Calculated properties

Pbam Y4C5(010) on Fdd2 TiP2S6(110) was studied in r2SCAN+rVV10 (remark: this method failed a lab check: work of separation), where its ideal work of separation equals 2.05 J/m².
Within r2SCAN+rVV10, a P4/nmm TaMoN(001)/Fm3̄m lanthanum monosulfide (100) junction is found to have an ideal work of separation of 1.09 J/m², a minimum distance across the interface d_min of 2.59 Å and a junction contact potential of 0.768 eV.
the antimony(0001)–B-type pentoxide-structured tantalum pentoxide (100) interface was studied in r2SCAN+rVV10 (remark: this method failed a lab check: a work of adhesion's change between two substrates), where its ideal work of separation equals 0.310 J/m² and its metal–substrate work of adhesion Wa (not exceeding 2σ_metal) equals 0.312 J/m².
a Pm3̄m FeCo(110)/P31c silicon nitride (101̄0) junction was studied in r2SCAN+rVV10 (remark: this method failed a lab check: work of separation), where its ideal work of separation equals 2.37 J/m².
the iridium(001)–rutile-structured tin dioxide (101) interface was studied in r2SCAN+rVV10 (remark: this method failed a lab check: a work of adhesion's change between two substrates), where its ideal work of separation equals 2.90 J/m², its metal–substrate work of adhesion Wa (not exceeding 2σ_metal) equals 2.90 J/m² and its Young contact angle θY equals 101 °.
Within r2SCAN+rVV10, a R3̄m KNdTe₂(101̄4)/F4̄3m boron phosphide (110) junction is found to have an ideal work of separation of 0.755 J/m², a minimum distance across the interface d_min of 2.39 Å and a dipole potential step across the interface of -1.18 eV.
Within r2SCAN+rVV10, a Fm3̄m gold(110)/Fm3̄m calcium sulfide (100) junction, coincidence cell 2 (remark: this method failed a lab check: work of separation) is found to have an ideal work of separation of 0.947 J/m².
Within r2SCAN+rVV10, a P4/mmm iron palladium (100)/P4/mmm iron platinum (100) junction, coincidence cell 4 is found to have an ideal work of separation of 5.27 J/m², a minimum distance across the interface d_min of 2.65 Å and a junction contact potential of -0.827 eV.
a F4̄3m indium antimonide (110)/P2₁3 iron monosilicide (110) junction was studied in r2SCAN+rVV10, where its ideal work of separation equals 2.00 J/m², its minimum distance across the interface d_min equals 2.62 Å and its dipole potential step across the interface equals -1.24 eV.
a R3̄m KLaTe₂(112̄0)/Fd3̄m silicon(100) junction was studied in r2SCAN+rVV10, where its ideal work of separation equals 0.954 J/m², its minimum distance across the interface d_min equals 2.58 Å and its dipole potential step across the interface equals -1.79 eV.
a R3̄m MgB₉N(0001)/Fm3̄m potassium hexafluorosilicate (111) junction was studied in r2SCAN+rVV10, where its ideal work of separation equals 0.453 J/m², its minimum distance across the interface d_min equals 2.09 Å and its dipole potential step across the interface equals 1.95 eV.
a Pa3̄ MgSe₂(100)/Fm3̄m lead telluride (100) junction was studied in r2SCAN+rVV10, where its ideal work of separation equals 0.628 J/m², its minimum distance across the interface d_min equals 2.96 Å and its dipole potential step across the interface equals 0.342 eV.